Calculated properties

ωB97X-D3(BJ) gives the saddle point of the gas-phase TaI5 + (CH3)2NNH2 → Ta(CH3N(CH3)NH)I4 + HI protolysis step (singlet path, step 1 of 2) a H–I distance (bond formed in the reaction) of 2.13 angstrom and a hydrogen-iodine bond order from Mayer analysis for the bond that the reaction forms of 0.44. ωB97X-D3(BJ) gives the TS of the silylation TaI5(g) + SiHCl3(g) → Ta(SiCl3)I4(g) + HI(g) (singlet path) a d(H–I) of the forming bond of 1.69 angstrom and a Mayer bond index for the forming H-I bond of 0.68.